Simulation summary

Within HSE06 hybrid DFT, scandium replacing silicon complexed with oxygen replacing carbon in 4H-SiC (4H polytype, charge 0, spin 1/2, on the hexagonal site of C and the quasi-cubic site of Si, about C1 symmetry, nucleus: Si with 3 C at 1.86 to 1.87 Å, with the most spin) is found to have a spin-up minus spin-down electron count in the atom's Voronoi cell of 0.440 electrons, a s-orbital spin population in the atom's PAW sphere of 0.039 electrons, a p-orbital spin population in the atom's PAW sphere of 0.179 electrons and an integrated d spin density inside the atomic PAW sphere of 0.005 electrons.
Within harmonic transition-state theory on r2SCAN+rVV10//rev-vdW-DF2, decomposition of adsorbed CHC(CH)O to adsorbed CHCO and adsorbed CH on Al/Ru-terminated RuAl(110) (remark: the same calculation in rev-vdW-DF2 missed its lab check on barriers; the slab's lower magnetic state isn't used) is found to have a log10 of the forward rate constant in s⁻¹ at 200 °C of 8.9, a log10 of the forward rate constant in s⁻¹ at 300 °C of 9.7, a log10 of the forward rate constant in s⁻¹ at 400 °C of 10.3 and a log₁₀(k_−1/s⁻¹), reverse step, per site with θ = 1 for each reacting adsorbate, T = 300 °C of 2.6.
Within r2SCAN meta-GGA, an Sb atom occupying an Ru site in amorphous Ru₃₇Ta₃₇N₂₆ (mean over sites) (remark: not checked against measurements; a learned potential made the glass; only 1 site gave a value; sites were chosen for an easy hop of the host's atom) is found to have a defect-pair binding energy with a neighbouring V_Ru (positive: attractive, negative: repulsive) of -0.11 eV.
Within HSE06 at r2SCAN's lattice, oxygen replacing nitrogen complexed with hafnium replacing aluminum in wurtzite AlN (charge -1, Cs symmetry, atom: the defect's O, with 3 Al and 1 Hf as neighbours) is found to have an Einstein wavenumber ν̃_E in the stiffest direction with the remaining atoms held fixed of 695 cm-1.
An oxygen vacancy complexed with nitrogen replacing oxygen in ZrSiO₄ (space group I4₁/amd, No. 141) (charge -1, atom: Zr with 1 N at 2.12 Å and 6 O at 2.16 to 2.31 Å, 2.1 Å from the defect) was studied in PBEsol ΔSCF on r2SCAN geometries (remark: such values missed their lab check, which had only other elements), where its ΔBE(Zr 3d) vs. defect-free bulk equals -1.06 eV.
Within LAK on r2SCAN geometries, a Ga atom (bonded to 4 O; 3.59 Å from the defect) at interstitial H (charge +1; as a hydroxyl; nearest metals Ga at 2.5 Å, In at 2.6 Å, In at 2.8 Å, In at 3.1 Å and In at 3.3 Å) in a-In–Ga–Zn–O with cation ratio In:Ga:Zn = 3:2:1 (remark: such values missed their lab check; a learned potential made the glass) is found to have a ⁷¹Ga C_Q of -15.1 MHz.
A C atom (in C13H17HfO; bonded to 3 C and Hf; one of 2 alike) of reacted Hf(MeCp)2Me(OMe) (split into C13H17HfO (on O) and CH3 (on Cu)) on Cu₂O(111) (clean surface) (coverage 0.81 per nm²) was studied in r2SCAN ΔSCF on r2SCAN+rVV10 geometries (remark: not checked against measurements; another termination may be more stable; the surface is metastable, as it has a lower form; includes a rearrangement of the slab; other products may be lower; less sure, as electrons probably drifted into a level that the hole pulls down), where its core-level C 1s binding-energy shift (relative to C bonded to 3 C and Hf in gaseous Hf(MeCp)2Me(OMe)) equals 0.07 eV and its final-state (screening) part of the C 1s shift (relative to C bonded to 3 C and Hf in gaseous Hf(MeCp)2Me(OMe)) equals -1.26 eV.
Within PBEsol + harmonic transition-state theory on rescaled r2SCAN geometries and vibrations, interstitial chlorine (Clᵢ) diffusion in TaB₂ (space group P6/mmm, No. 191) (in the fastest direction, nearly isotropic) (remark: not checked against measurements; the real crystal is probably full of vacancies, unlike this ideal one; the small cell strains the interstitial, raising its energy; the small cell strains the saddle, raising its energy; most of the impurity would be trapped at vacancies, so a measured diffusivity would be lower) is found to have a log10 diffusivity (m²/s, T = 100 °C) of -18.5, a log10 diffusivity (m²/s, T = 400 °C) of -13.3, a log10 diffusivity (m²/s, T = 800 °C) of -10.9, an Arrhenius activation energy E_a of diffusion at 400 °C of 0.86 eV and a log₁₀[D₀/(m² s⁻¹)] at 400 °C of -6.9.
Within DD-PBE0 on HSE06 geometries, a boron-on-nitrogen antisite defect complexed with a boron-on-nitrogen antisite defect in h-BN (space group P6₃/mmc, No. 194) (at the measured lattice, charge +1, spin 1/2, about Cs symmetry, nucleus: B with 4 B at 1.56 to 1.81 Å, part of the defect and with the most spin, mean of 2 alike) is found to have a ¹¹B Fermi contact term A_iso of 14.4 MHz, a ¹¹B anisotropic hyperfine constant b (A∥ = a + 2b) of 14.7 MHz, a ¹¹B nuclear quadrupole coupling eQV_zz/h of 4.39 MHz and a spin-up minus spin-down electron count in the atom's Voronoi cell of 0.253 electrons.
Within optB88-vdW//rev-vdW-DF2, the reaction BHOC(CH3)(CHC(CH3)(O))* → BOC(CH3)(CHC(CH3)(O))* + H* on Ir(100) (remark: not checked against measurements) is found to have a reaction energy relative to isolated adsorbed species, without coadsorbate interactions of -0.82 eV.
The open step along [11-2] on the (111) surface of CoSi2 (fluorite structure, unreconstructed, terrace ending in a whole Si-Co-Si layer, one layer high, from the vicinal (597) surface with terraces 13.2 Å wide, lowest-energy edge termination in PBEsol at midway chemical potentials, whose least coordinated atom is Si with 5 neighbours, with 1 more Si atom per period than the crystal and its terraces would have, for the Si atom with 7 neighbours within 2.76 Å) was studied in DFT (PBEsol), where its z − z_bulk (z along the outward normal of the vicinal surface) equals 0.00 Å and its average change from bulk in the lengths of bonds to neighboring atoms equals -0.6 %.
Within r2SCAN meta-GGA, an O atom (bonded to 1 In and 3 Zn; 3.92 Å from the defect) at interstitial H (charge +1; as a hydroxyl; nearest metals Zn at 2.3 Å, Ga at 2.5 Å, Ga at 2.6 Å, In at 2.6 Å and In at 2.9 Å) in a-In–Ga–Zn–O with cation ratio In:Ga:Zn = 2:1:3 (remark: such values missed their lab check; a learned potential made the glass) is found to have a ¹⁷O quadrupolar coupling constant C_Q of 0.99 MHz and a η (EFG) of 0.69.
Ga on In's site next to Mo on In's site in bixbyite In2O3 (space group Ia-3) (charge +1, spin 1, on the In site with 6 O at a mean 2.18 Å and the In site with 6 O at a mean 2.19 Å, about C1 symmetry, nucleus: O with 1 Mo at 2.00 Å, 1 Ga at 2.24 Å and 2 In at 2.24 to 2.27 Å, 2.0 Å from the atom with the most spin) was studied in HSE06 hybrid DFT (remark: the sign means little, as η is near 1), where its ¹⁷O quadrupole coupling constant equals 2.63 MHz and its quadrupole asymmetry parameter equals 0.97.
Within HSE06 hybrid DFT, Ta on Ti's site in rutile TiO2 (space group P42/mnm) (charge 0, spin 1/2, about C2v symmetry, nucleus: Ti with 6 O at 1.92 to 2.00 Å, 3.56 Å from the atom with the most spin, mean of 2 alike) (remark: not checked against measurements; the defect's images may have set the spin's place) is found to have a quadrupole coupling constant eQV_zz/h for titanium-47 of -14.5 MHz and a quadrupole asymmetry parameter of 0.33.
The etch step CHF3(g) → CHF2 (on 1 P) + F (on 1 Ga) (CHF3 breaking its C-F bond) on bare GaP(110) (1.25 nm² cell) was studied in transition-state theory on RPBE//r2SCAN+rVV10 (remark: not checked against measurements), where its log10 of the rate in s⁻¹ at which a free site reacts over the barrier with the gas at 1 Torr, 25 °C equals -27.0, its log10 of the rate in s⁻¹ at which a free site reacts over the barrier with the gas at 1 Torr, 250 °C equals -14.7 and its log10 of the rate in s⁻¹ at which a free site reacts over the barrier with the gas at 1 Torr, 600 °C equals -8.0.
An In atom (bonded to 5 O at 2.09 to 2.20 Å) in amorphous indium zinc oxide with an atomic In:Zn ratio of 5:1 (defect-free, quenched sample 3) was studied in HSE06 on r2SCAN geometries (remark: such values missed their lab check, which had only other elements; a learned potential made the glass), where its ¹¹⁵In NMR quadrupolar coupling parameter C_Q equals 207 MHz.